formula  space group  system  method  remark  result
NpTe  Fm-3m  -  PET-OMat-S (machine-learned potential)  without LO-TO splitting  highest Γ-point phonon frequency 145 cm⁻¹
triclinic CaNbVO6  P-1  P-1 configuration, 33% heteroatomic pairs  r2SCAN meta-GGA  -  density ρ 3.925 g/cm³; nearest-neighbor distance averaged over all atoms 1.838 Å; lattice constant a 5.213 Å; unit-cell parameter b 7.101 Å; c-axis length 7.385 Å